Simulation summary

Crystal & Method & Remark & Formation energy w.r.t. CH$_4$(g) + H$_2$(g) [eV] \\
\hline
CH2CHCHC adsorbed on Al/Rh-terminated RhAl(110) & RPBE//rev-vdW-DF2 & the same calculation in rev-vdW-DF2 missed its lab check & 6.13 \\